DFT results

DFT-r2SCAN predicts that a neutral lanthanum vacancy defect in LaBiO4 [P21/c] (La-rich) has an unrelaxed formation energy E_f of 16.39 eV and a variation of the total magnetic moment of 1 μ_B.

r2SCAN+rVV10 gives a neutral germanium vacancy defect in Ge5As2Te8 [P-3m1] (site 2d at 1/3 2/3 0.74, Ge-rich) (remark: Another defect let the crystal relax to a form that is 7 meV per atom lower, so the crystal is unstable at 0 K, and these numbers are for the undistorted form) an unrelaxed formation energy E_f of 0.34 eV and a variation of the total magnetic moment of 0.0 μ_B.